When neutral interstitial Cl (Clᵢ) in Cl₄KRbTl₂ (P2/m) (relative to the pure elements, supercell of 32 atoms) is calculated with SevenNet-0 (machine-learned potential), the formation energy is -0.34 eV.
We ran EAM (force field) on Fe2Pd8Al (C2/m) and found that its bulk modulus B_0 is 175 GPa.
We ran DFT-LDA on a neutral Si-site vacancy (V_{Si}) (site 3 of 3) in Ca₂Ni₃Si₄Zn (P4̄m2) (30 atoms per supercell) and found that its electronic DOS in a window of about ±0.4 eV centered on the Fermi energy is 0.476 states/eV per atom.
We ran HSE06 hybrid DFT on a neutral Ir antisite on the Zn site (Ir_{Zn}) in Ca₂Ga₃Ir₄Zn (P4̄m2) (40 atoms per supercell) and found that its electronic DOS in a window of about ±0.4 eV centered on the Fermi energy is 0.301 states/eV per atom.
When AgCo (P3̄m1) is calculated with PBEsol+DMFT, the calculated band-gap energy is 0.00 eV.
We ran r2SCAN meta-GGA on C₅Hf₂NbTa₂ (I4/mmm) and found that its calculated band-gap energy is 0.00 eV.
When HfNiP (P6₃/mmc) is calculated with DFT (PBEsol), the electronic DOS in a window of about ±0.2 eV centered on the Fermi energy is 0.531 states/eV per atom.
When the (001) surface of BaAuGa2 (Cmcm) (14.4 Å film) is calculated with HSE06 hybrid DFT (remark: doubtful: it includes the strain energy of another functional's geometry), the surface formation energy is 0.71 J/m^2.
We ran DFT (PBEsol) on Al₄Co₂Cu (I4/mmm) and found that its frequency of the lowest Γ-point optical mode (negative values denote imaginary frequencies) is 69.95 1/cm.
When a neutral Mn vacancy in YMnRuC2 (I-4m2) (25-atom cell) is calculated with DFT (PBEsol), the mean outward relaxation of the nearest neighbours around the defect is 0.467 Å and the maximum displacement of a host atom from its unrelaxed position is 0.476 Å.
We ran DFT (PBEsol) on Cd₃S₃Se₂TeZn₃ (Cm) and found that its E_form is -0.61 eV atom⁻¹.
When CdS₅Zn₄ (Imm2) is calculated with PET-MAD-S 1.6 (machine-learned potential), the average volume per atom is 20.6 Å³ per atom.